Calculated properties

hydroxylated monoclinic HfO2(001), with 7.6 bridging OH per nm², F atom (in ClF2; bonded to Cl, and to Hf of the surface) of reacted ClF3 (split into ClF2 (on Hf and O) and F (on Hf)), coverage 0.95 per nm² | r2SCAN+rVV10 (remark: other products may be lower) | bond length F-Cl: 1.96 Å | bond length F-Hf (to the surface): 2.16 Å | height above the adsorbate-free surface's top heavy atom: 0.9 Å